DFT results

Zr₂IrZn [P2₁/m, monoclinic], (010)-oriented surface, 4.3 Å thick film by SG4 (remark: doubtful: it includes the strain energy of another functional's geometry) -> γ_surf 1.93 J/m²
Pt₂Pd₈Sn [C2/m, monoclinic], (001)-oriented surface, 11.9 Å thick film by r2SCAN+rVV10 -> γ_surf 2.40 J/m²
Al₂MnWO₈ [Cmmm, orthorhombic], (010)-oriented surface, 9.7 Å thick film by PET-OMat-S (machine-learned potential) -> γ_surf 0.36 J/m²
Au₃Sn₂Bi₂ [C2/m, monoclinic], (110)-oriented surface, 8.1 Å thick film by r2SCAN+SOC (remark: doubtful: it includes the strain energy of another functional's geometry) -> γ_surf 0.49 J/m²
MoNi₅ [P6̄2m, hexagonal], (101̄0)-oriented surface, 15.1 Å thick film by PBEsol -> γ_surf 2.78 J/m²
Nb₅In [P4/mmm, tetragonal], (101)-oriented surface, 9.6 Å thick film by r2SCAN -> γ_surf 2.21 J/m²
Ru₂O₅ [C2/m, monoclinic], (100)-oriented surface, 7.7 Å thick film by PBEsol -> γ_surf 0.74 J/m²
Sc₂NiAl [P4/mmm, tetragonal], (110)-oriented surface, 11.3 Å thick film by LDA (remark: doubtful: it includes the strain energy of another functional's geometry) -> γ_surf 1.60 J/m²
Ti₃VAl₂N₂ [P3m1, trigonal], (112̄0)-oriented surface, 5.9 Å thick film by LDA (remark: doubtful: it includes the strain energy of another functional's geometry) -> γ_surf 2.60 J/m²
CuAuSn [I4/mmm], (100) surface, 6.1 Å film by LDA -> γ_surf 1.32 J/m²
AcOH [F4̄3m, cubic], (110)-oriented surface, 8.3 Å thick film by MACE-MPA-0 (machine-learned potential) -> γ_surf 0.57 J/m²
ordered Zr₀.₅Ti₀.₅O₂ [I4₁md, tetragonal], (110)-oriented surface, 9.4 Å thick film by MACE-MPA-0 (machine-learned potential) -> γ_surf 0.70 J/m²
MgY₂Ga₂ [P4/mbm, tetragonal], (100)-oriented surface, 3.7 Å thick film by vdW-DF3-opt2 (remark: doubtful: it includes the strain energy of another functional's geometry) -> γ_surf 1.39 J/m²
ordered Hf₁.₅Zr₀.₅BiP [P3m1, trigonal], (112̄0)-oriented surface, 7.6 Å thick film by HSE06 (remark: doubtful: it includes the strain energy of another functional's geometry) -> γ_surf 1.52 J/m²
Sr₃MgIn [Cmcm, orthorhombic], (001)-oriented surface, 8.7 Å thick film by LDA (remark: doubtful: it includes the strain energy of another functional's geometry) -> γ_surf 0.68 J/m²
BaAgSF [P4/nmm, tetragonal], (100)-oriented surface, 4.2 Å thick film by PET-OMat-S (machine-learned potential) -> γ_surf 0.48 J/m²
Ti₃Rh₄Au [R3̄m, rhombohedral], (101̄0)-oriented surface, 6.3 Å thick film by r2SCAN -> γ_surf 2.08 J/m²
ordered Cd₀.₅Zn₀.₅S [Pmc2₁, orthorhombic], (010)-oriented surface, 20.6 Å thick film by PET-OMat-S (machine-learned potential) -> γ_surf 0.36 J/m²
Ca₄Al₂N [I4₁/amd, tetragonal], (110)-oriented surface, 5.1 Å thick film by PET-OMAD-S (machine-learned potential) -> γ_surf 0.81 J/m²
Ti4AgZn [P4/mmm], (110) surface, 8.3 Å film by PBEsol -> γ_surf 2.11 J/m²
Al₂B₃P₄As [R3m, rhombohedral], (112̄0)-oriented surface, 6.9 Å thick film by r2SCAN -> γ_surf 0.89 J/m²
Ir₂Ni [I4/mmm, tetragonal], (110)-oriented surface, 9.5 Å thick film by PBEsol -> γ_surf 3.06 J/m²
NbRh₃ [Pm3̄m, cubic], (111)-oriented surface, 8.9 Å thick film by r2SCAN+SOC -> γ_surf 2.51 J/m²
LiBeN [P2₁/c, monoclinic], (001)-oriented surface, 7.1 Å thick film by PBEsol+D3(BJ) (remark: doubtful: it includes the strain energy of another functional's geometry) -> γ_surf 3.09 J/m²